DFT results

We ran BLYP on the point defect Ti_Ir^{0} in tetragonal Ti2CrIr in P4/mmm (32-atom cell) (remark: doubtful: the average over energy may be far from the value at the Fermi level itself, and can even change the other way) and found that its density of states within about 0.4 eV of the Fermi energy is 0.999 states/eV per atom.

We ran DFT (r2SCAN) on Y3Ru4Sb in C2/m and found that its density of states within about 0.4 eV of the Fermi energy is 0.533 states/eV per atom.

We ran rMS-RPBEl on tetragonal GdCo9Si2 in I41/amd and found that its density of states within about 0.4 eV of the Fermi energy is 0.987 states/eV per atom, its spin polarisation near the Fermi level is -48.81 % and its largest single-site spin moment (m_max) is 6.743 Bohr magnetons.

We ran r2SCAN+rVV10 on As substituting for Bi in BiNiF6 in R-3 (1 in 4) (remark: doubtful: the run may have ended in a false, metastable or unconverged electronic or spin state) and found that its density of states within about 0.4 eV of the Fermi energy is 0.241 states/eV per atom, its spin polarisation near the Fermi level is -8.86 %, its total magnetic moment per cell is 6.778 Bohr magnetons and its largest single-site spin moment (m_max) is 1.762 Bohr magnetons.

We ran r2SCAN+rVV10 on the point defect V_Se^{0} (site 3 of 4) in trigonal ZrPtSe2Te2 in P3m1 (36-atom cell) and found that its density of states within about 0.4 eV of the Fermi energy is 0.398 states/eV per atom.

We ran HSE12s on Sn substituting for Bi in Hf6VBi2 in P31m (1 in 6) and found that its density of states within about 0.4 eV of the Fermi energy is 0.621 states/eV per atom.

We ran DFT (r2SCAN) on the point defect Na_Sr (9-fold site) in orthorhombic Sr5Ag2In in Fmmm (1 in 20) and found that its density of states within about 0.4 eV of the Fermi energy is 0.680 states/eV per atom.

When the point defect Y_Sr (next to 2 Mg and 5 Zn) in orthorhombic Sr4MgZn3 in Pmm2 (1 in 16) is calculated with DFT-PBEsol, the density of states within about 0.4 eV of the Fermi energy is 0.883 states/eV per atom.

When GdAl3C3 in P63/mmc is calculated with DFT-PBEsol, the density of states within about 0.4 eV of the Fermi energy is 0.068 states/eV per atom, the spin polarisation near the Fermi level is 55.37 % and the largest single-site spin moment (m_max) is 6.901 Bohr magnetons.

When orthorhombic Sc4AsSb3 in Cmmm is calculated with r2SCAN+D3(BJ), the density of states within about 0.4 eV of the Fermi energy is 0.163 states/eV per atom.

When the point defect Sn_Fe (4-fold site) in tetragonal ferroferric oxide in I41/amd (1 in 12) is calculated with mBEEF, the density of states within about 0.4 eV of the Fermi energy is 0.468 states/eV per atom, the spin polarisation near the Fermi level is -99.98 %, the total magnetic moment per cell is 50 Bohr magnetons and the largest single-site spin moment (m_max) is 4.011 Bohr magnetons.

When the point defect Pt_Ru in hexagonal Mg3Ru2Ga3 in P-62m (1 in 6) is calculated with HISS, the density of states within about 0.4 eV of the Fermi energy is 0.333 states/eV per atom.